{"compound": "rhombohedral Li6UO6", "space_group": "R-3m, No. 166", "method": "r2SCAN", "energy above the convex hull [meV per atom]": 0.0, "cohesive energy of the solid [eV/atom]": 5.03, "density ρ [g/cm3]": 4.20, "ΔE_f with SOC [eV/atom]": -2.589}